Computed values

We ran PBEsol ΔSCF on r2SCAN+rVV10 geometries on a C atom (in C8H24N4O3Ta; bonded to 2 H, N and O) of the adsorbed product of the step O-Ta(NMe2)4* + O3 → O-Ta(NMe2)3(NMeCH2-OOOH)* (earlier: Ta(NMe2)5 binds at O-H and loses NMe2 as HNMe2) on α-cristobalite SiO2(101) with 4.9 Q³ silanols/nm² (coverage 0.61 per nm²) (remark: not checked against measurements; the product may have lower forms) and found that its C 1s CLS relative to the C bound to 3 H and N in gas-phase PDMAT is 1.48 eV.
When a C atom (bonded to H and 2 C) of intact adsorbed acetylacetone (enol) on hydroxylated monoclinic HfO2(001), with 7.6 bridging OH per nm² (coverage 0.95 per nm²) is calculated with HSE06 ΔSCF on r2SCAN+rVV10 geometries (remark: not checked against measurements; at best metastable, as a reacted form is lower), the C 1s BE shift (ref. C bound to H and 2 C in Hacac vapor) is -0.30 eV.
We ran r2SCAN ΔSCF on r2SCAN+rVV10 geometries on a C atom (in C6H5S; bonded to H and 2 C, and to Mo of the surface; C-C 1.43 to 1.44 Å, C-surface Mo 2.55 Å; one of 2 alike) of reacted PhSH (split into C6H5S (on Mo) and H (on Mo)) on bare (110)-oriented molybdenum surface (coverage 0.89 per nm²) (remark: not checked against measurements; other products may be lower) and found that its core-level C 1s binding-energy shift (relative to C bonded to H and 2 C in gaseous PhSH, C-C 1.39 to 1.40 Å, after adding the adsorbate-free surface's work function) is -0.95 eV, its initial-state part of the C 1s shift (relative to C bonded to H and 2 C in gaseous PhSH, C-C 1.39 to 1.40 Å, after adding the adsorbate-free surface's work function) is 1.79 eV and its final-state (screening) part of the C 1s shift (relative to C bonded to H and 2 C in gaseous PhSH, C-C 1.39 to 1.40 Å, after adding the adsorbate-free surface's work function) is -2.74 eV.
We ran r2SCAN ΔSCF on r2SCAN+rVV10 geometries on a C atom (in C5H7O2; bonded to H and 2 C) of reacted acetylacetone (enol) (split into C5H7O2 (on Al) and H (on O)) on clean α-Al2O3(1-102) slab (coverage 0.82 per nm²) (remark: not checked against measurements; other products may be lower) and found that its C 1s BE shift (ref. C bound to H and 2 C in Hacac vapor) is -0.56 eV, its initial-state part of the C 1s shift (relative to C bonded to H and 2 C in gaseous Hacac) is 0.42 eV and its final-state (screening) part of the C 1s shift (relative to C bonded to H and 2 C in gaseous Hacac) is -0.98 eV.
We ran r2SCAN ΔSCF on r2SCAN+rVV10 geometries on a C atom (bonded to N and 3 C) of intact adsorbed Ta(NtBu)(NEt2)3 on bare C54-TiSi2(001) (coverage 0.64 per nm²) (remark: not checked against measurements; the thin slab distorts; the surface is metastable, as it has a lower form; partly dissociated, with a bond stretched by over 18%; at best metastable, as a reacted form is lower; a bond of the surface opens) and found that its core-level C 1s binding-energy shift (relative to C bonded to N and 3 C in gaseous Ta(NtBu)(NEt2)3, after adding the adsorbate-free surface's work function) is -0.49 eV, its initial-state part of the C 1s shift (relative to C bonded to N and 3 C in gaseous Ta(NtBu)(NEt2)3, after adding the adsorbate-free surface's work function) is 1.10 eV and its final-state (screening) part of the C 1s shift (relative to C bonded to N and 3 C in gaseous Ta(NtBu)(NEt2)3, after adding the adsorbate-free surface's work function) is -1.59 eV.
When a C atom (bonded to 2 H and 2 C; one of 2 alike) of intact adsorbed BuPO3H2 on bare (111)-oriented copper surface (coverage 0.67 per nm²) is calculated with RPBE ΔSCF on r2SCAN+rVV10 geometries (remark: not checked against measurements), the core-level C 1s binding-energy shift (relative to C bonded to 2 H and 2 C in gaseous BuPO3H2, a mean over 2 such atoms, after adding the adsorbate-free surface's work function) is -1.33 eV.
When a C atom (bonded to O and 2 C, and to Ru of the surface; one of 2 alike) of intact adsorbed acetylacetone (enol) on bare Ru(0001) (coverage 0.99 per nm²) is calculated with RPBE ΔSCF on r2SCAN+rVV10 geometries (remark: not checked against measurements), the core-level C 1s binding-energy shift (relative to C bonded to O and 2 C in gaseous Hacac, C-O 1.25 Å, C-C 1.43 to 1.50 Å, after adding the adsorbate-free surface's work function) is -1.82 eV.
When a C atom (in C4H12HfN2; bonded to 3 H and N; C-N 1.46 Å) of the adsorbed product of the step Hf(NMe2)3* → Hf(NMe2)2* + NMe2* (earlier: Hf(NMe2)4 dissociates at its bond to NMe2) on bare (10-10) facet of hexagonal wurtzite ZnO (coverage 0.75 per nm²) is calculated with PBEsol ΔSCF on r2SCAN+rVV10 geometries (remark: not checked against measurements; bonds had lengthened beforehand, which the equation doesn't show; the product may have lower forms), the C 1s core-level shift (CLS) vs. C bonded to 3 H and N in gas-phase TDMAH, averaged over 8 such atoms is 0.15 eV.
When a C atom (bonded to 4 Si at 1.84 to 1.91 Å; 3.2 Å from the defect's centre; 1.9 Å into the 4H-SiC from the interface) at a C vacancy (charge -2; 3.7 Å into the 4H-SiC from the interface) in a stack of SiO2 on (1-100)-oriented SiC (4H polytype) is calculated with r2SCAN ΔSCF on HSE06 geometries (remark: atoms' shifts narrowly missed their lab check; one small model of the interface), the C 1s core-level shift (CLS) referenced to the average binding energy inside the 4H-SiC with the defect absent is -0.98 eV.
We ran PBEsol ΔSCF on r2SCAN+rVV10 geometries on a C atom (bonded to 3 H and Al; one of 2 alike) of intact adsorbed AlMe2Cl on a-Si2N2O with 1.7 NH2/nm², 3.4 OH/nm² and 3.4 NH/nm² (coverage 0.85 per nm²) (remark: not checked against measurements; one small patch, and a learned potential made the glass; the surface is metastable, as it has a lower form) and found that its C 1s photoelectron binding-energy shift ΔE_b, taking C bonded to 3 H and Al in gaseous AlCl(CH3)2 as zero is -1.98 eV.
When a C atom (in CH2O; bonded to 2 H and O, and to Al of the surface) of the adsorbed product of the step OMe* → H2C=O* + H* (earlier: OMe is adsorbed alone) on bare Al(111) (coverage 0.91 per nm²) is calculated with PBEsol ΔSCF on r2SCAN+rVV10 geometries (remark: not checked against measurements; the product may have lower forms), the core-level C 1s binding-energy shift (relative to C bonded to 3 H and O in gaseous MeOH, after adding the adsorbate-free surface's work function) is -3.42 eV.
We ran HSE06 ΔSCF on r2SCAN+rVV10 geometries on a C atom (in C11H22HfN3; bonded to 3 H and N; one of 6 alike) of reacted HfCp(NMe2)3 (split into C11H22HfN3 (on N and Si) and H (on N)) on clean β-Si3N4(0001) slab (coverage 0.67 per nm²) (remark: not checked against measurements; the surface is metastable, as it has a lower form; other products may be lower) and found that its C 1s core-level shift relative to C bonded to 3 H and one N in gas-phase CpHf(NMe2)3 is 0.22 eV.